First-principles data

According to PBE, LaPdAsO (#129) has a mean atomic volume of 18.9 A^3/atom.
According to r2SCAN+U, Cd2Ni3F12 (#148) has a mean atomic volume of 12.4 A^3/atom.
At the PBE level, Ta2Cu3Ga (#194) shows an E_form of -0.05 eV/atom.
At the r2SCAN+rVV10 level, Fr2AgAsBr6 (P4mm) shows a density ρ of 5.56 g/cm3 and a ΔE vs. competing phases of 13 meV per atom.